DFT results

[DD-PBE0 on HSE06 geometries] 4H-carborundum [P6₃mc, #186], antisite silicon on the carbon sublattice (Si_C), 4H polytype, charge +1, spin 1/2, on the quasi-cubic site of C, about C1 symmetry, nucleus: C with 4 Si at 1.87 to 1.91 Å, 3.11 Å from the atom with the most spin, mean of 2 alike: carbon-13 contact hyperfine coupling = 13.6 MHz, ¹³C anisotropic hyperfine parameter b (A∥ = a + 2b) = 11.7 MHz, Voronoi atomic spin population ρ = 0.106 electrons
[DD-PBE0 on HSE06 geometries] diamond (carbon), substitutional copper dopant (Cu_C), charge 0, spin 3/2, about Td symmetry, nucleus: C with 4 C at 1.54 to 1.55 Å, 2.96 Å from the atom with the most spin, mean of 12 alike: carbon-13 contact hyperfine coupling = 2.20 MHz, ¹³C anisotropic hyperfine parameter b (A∥ = a + 2b) = -0.39 MHz, Voronoi atomic spin population ρ = 0.011 electrons